CN (Pnnm); DFT (r2SCAN); C 2p orbital occupancy per atom 1.8; centre of gravity of the occupied C 2p states with respect to the top of the valence band -8.59 eV; N 2p orbital occupancy per atom 3.3; centre of gravity of the occupied N 2p states with respect to the top of the valence band -5.70 eV
Ca(HF2)F (Cmce); DFT (r2SCAN); density-of-states mass of conduction electrons 0.59 m₀; conduction-band effective DOS at room temperature 1.1e+19 cm^-3; energy separation to the next conduction band 1.24 eV; effective mass of holes 9.0 m₀; DOS effective mass m*_DOS (holes) 11 m₀; 300 K effective density of valence-band states N_V 8.6e+20 cm^-3
Ca5Au4Ge (P4/mmm); DFT (r2SCAN); ρλ figure of merit along the worst transport axis 25.7 ×10⁻¹⁶ Ω m²
Rb2KCd2Cl7 (I4/mmm); r²SCAN+rVV10; Bader partial charge averaged over Rb sites 0.88 e; Bader partial charge averaged over K sites 0.90 e; Bader partial charge averaged over Cd sites 1.23 e; Bader partial charge averaged over Cl sites -0.73 e
NH4Au(SCN)2 (C2/c); r²SCAN+rVV10; enthalpy of formation -0.05 eV per atom
Mg2Ir (I4/mmm); DFT (r2SCAN); DOS at the Fermi level (SOC included) 0.30 per eV per atom; SOC-corrected cohesive energy 3.60 eV per atom
CsGaUI6 (P-31c); r²SCAN+U; enthalpy of formation -1.09 eV per atom
Zr2Ni3Al (P6_3/mmc); DFT (r2SCAN); volume per atom 14.5 Å3/atom